{"formula": "Ir4SbAs3S4", "sg": "R3", "xc": "LDA", "remark": "doubtful: it includes the strain energy of another functional's geometry", "mixing energy relative to IrSbS and IrAsS in the P213 structure [meV per atom]": 25.48}